First-principles data

DFT (r2SCAN) run on copper dialuminide [I4/mcm, #140], unsupported 1.12-nm-thick nanosheet with (101) faces, made, 18-atomic-layer slab, Al-terminated on both sides, unrelaxed spacing of 0.34 Å to the subsurface Cu layer, ordered Cl adlayer of 4.3 atoms/nm² on the top surface (remark: this method missed its lab check on elements' work functions) finished: work function (mean of the top and bottom faces) = 4.76 eV
RPBE//r²SCAN+rVV10 run on initially bare Ag(111), after adsorbing 3.5 F per nm², 0.86 nm² cell (remark: r2SCAN+rVV10 missed its lab check on level shifts) finished: work function = 5.32 eV, change in work function from the unmodified surface = 1.06 eV
DFT (r2SCAN) run on intermetallic ScAl [Pm-3m, #221], unsupported 3.02-nm-thick nanosheet with (111) faces, made, 31 atomic layers, symmetric Al termination (remark: this method missed its lab check on elements' work functions) finished: work function = 4.60 eV